[rev-vdW-DF2] bare (110) surface of RuAl, ordered monolayer of the alcohol C10H5F17O (R-OH → RO* + ½ H2, R = 1H,1H,2H,2H-perfluorodecyl), Γ = 2.66 molecules nm⁻², 1/cell (remark: r2SCAN+rVV10's magnetism here may be an artefact): number of gauche defects in the tails = 0 per cell, ⟨N_bonds⟩ (molecule–surface) = 3 per molecule, average length of the bonds between the molecule's oxygen and surface aluminum = 1.98 Å, molecule–substrate bond length d(O–Ru) = 2.31 Å
[r2SCAN-D4//ωB97X-D3(BJ)] gas-phase dissociative electron attachment e⁻ + Y(OEt)3 → Y(OEt)2 + OEt⁻ (remark: not checked against measurements): thermodynamic energy threshold E_thr at 0 K = 2.95 eV
[PBEsol on HSE06 geometries] monoclinic InGaZnO4 in P2/m, No. 10, Co at the Ga position (Co(Ga)), Ga/Zn row ordering, q = -1, S = 3/2, near-Cs symmetry: summed spin population Σρ(Co) = 2.58 electrons, summed spin population Σρ(Ga) = 0.01 electrons, summed spin population Σρ(In) = 0.00 electrons, summed spin population Σρ(O) = 0.39 electrons, summed spin population Σρ(Zn) = 0.02 electrons
[r2SCAN+rVV10] tetragonal (P42/nmc) HfO2 with La on 3.12% of the cation sites and V on 3.12% of the cation sites, stress-free, one quasi-random Hf30LaVO64 cell (remark: the tetragonal cell is distorted, and is tetragonal only on average): CN_eff(La) = 7.8, average length of bonds to La = 2.411 Å, CN_eff(Hf) = 6.5, average length of bonds to Hf = 2.129 Å, CN_eff(V) = 3.9, average length of bonds to V = 1.730 Å
[LAK with a full core hole on r2SCAN geometries] amorphous In-Ga-O with In:Ga = 1:2, O atom (neighbours Ga at 1.88 Å (which has 5 O), Ga at 2.08 Å (5 O), In at 2.17 Å (5 O), In at 2.34 Å (5 O); 1.56 Å from the defect) at an O vacancy (charge +2; the missing O was bonded to 2 In and 1 Ga; nearest metals Ga at 2.0 Å, In at 2.1 Å, In at 2.5 Å, In at 3.0 Å and In at 3.2 Å) (remark: such values missed their lab check; a learned potential made the glass): oxygen K-edge absorption threshold shift ΔE relative to the same atom in the absence of the defect = 0.21 eV, O K-edge absorption centroid shift relative to the same atom without the defect = -0.07 eV
[rev-vdW-DF2] Si3H8* → SiH3SiH2SiH2* + H* on Co/Si-terminated CoSi(100) with 2.6 acac per nm², 1.56 nm² cell, acac: acetylacetonate (remark: this method missed its lab check on clean surfaces' barriers; the clean surface's cell may differ in width; the clean surface's value is doubtful): ΔEa,app (covered − clean), with gas-phase reference states = 2.37 eV
[DFT (r2SCAN)] CdTe:As (F-43m, N_As = 2.3×10²⁰ cm⁻³, 1.56% of Te sites), host at its undoped r2SCAN+rVV10 lattice constants, with regularly spaced neutral dopants (remark: not checked against measurements): SOC correction to EV − EF in a rigid-band model of the pristine host at equal hole density = 0.075 eV
[harmonic transition-state theory on optB88-vdW//rev-vdW-DF2] bond-breaking step H2O* → OH* + hydrogen adatom on molybdenum (110) with a preadsorbed (CH3)3CN density of 2.9 nm⁻², supercell area of 1.75 nm² (remark: the same calculation in rev-vdW-DF2 missed its lab check on clean surfaces' barriers; any barrier to entering the layer is left out): log10 γ (reaction probability per gas-phase collision with the surface, no blocking by the layer, 300 °C) = -0.5
[harmonic transition-state theory on rev-vdW-DF2] reaction TiCpCl3* + Si* → TiCpCl2* + SiCl* on Si/Ti-terminated Ti5Si3(0001) (remark: this method missed its lab check on barriers; the program warned about an electronic state): 200 °C forward rate constant per site at unit coverages, log10(k/s⁻¹) = -2.7, 300 °C forward rate constant per site at unit coverages, log10(k/s⁻¹) = -0.1, 400 °C forward rate constant per site at unit coverages, log10(k/s⁻¹) = 1.8
[r2SCAN+rVV10] F/Si(111) (1 ML, one F on each top Si), Cl atom (bonded to Si of the surface) of reacted BCl3 (split into BCl2F (with F from the slab, with no bond to the surface) and Cl (on Si)), surface concentration Γ = 0.87 nm⁻² (remark: an idealized termination; other products may be lower): Cl–Si bond length to the surface = 2.06 Å, height along the surface normal, measured from the adsorbate-free slab's topmost heavy atom = 0.5 Å
[r2SCAN ΔSCF on HSE06 geometries] o-Hf0.5Zr0.5O2(100)/a-SiO2 heterostructure, Zr atom (bonded to 6 O at 2.07 to 2.28 Å; 2.2 Å from the defect's centre; 4.0 Å into the orthorhombic Hf0.5Zr0.5O2 from the interface) at an O vacancy (charge +1; spin moment 1 μB; 4.5 Å into the orthorhombic Hf0.5Zr0.5O2 from the interface) in a stack (remark: atoms' shifts narrowly missed their lab check; one small model of the interface; the alloy is an ordered stand-in; the mean of any spin-split line; includes a move of the unpaired electrons, which photoemission may not show): Zr 3d chemical shift relative to the same atom in the absence of the defect = -0.61 eV
[r2SCAN+rVV10] unsupported (011) nanosheet comprising 12 cationic layers of orthorhombic Pca21-HfO2, without surface passivation, polar axis along [001] (remark: not checked against measurements; it may have no barrier to the lower form; only metastable): CN_eff (cation layer 1 from the polarization's positive face) = 5.3, CN_eff (cation layer 2 from the polarization's positive face) = 6.7